With r2SCAN molecular dynamics, we obtain for the recoil ejection of HfF from the surface of m-HfO2(-111) surface, modified from bare by replacing O with 2 F (1.5 nm⁻²) (outward-normal kick to the whole HfF group incl. shared ligands, 6 Hf-O and 1 F-Hf bonds to the surface, Hf 1.93 Å below the highest atom, 1.31 nm² cell, 0 K, one trajectory, 25.41 eV recoil) an off-normal angle of the HfF2O2 trajectory as it gets clear of the surface of 14 deg, a lateral KE of the ejected HfF2O2 as it comes clear of 0.29 eV, a kinetic part of the HfF2O2 rovibrational energy at escape of 1.95 eV, a slab KE as the HfF2O2 fragment clears the surface of 2.92 eV and a maximum slab-atom displacement d_max as the HfF2O2 clears the surface of 1.36 Å.